Simulation summary

We ran DFT (PBEsol) on BaSrZrSnO6 (I4/mmm) (remark: doubtful: the cell and its end members may not have kept one structure) and found that its ΔH_mix relative to Ba2ZrSnO6 (P4/mmm) and Sr2ZrSnO6 (P4/mmm) is 1.854 meV per atom.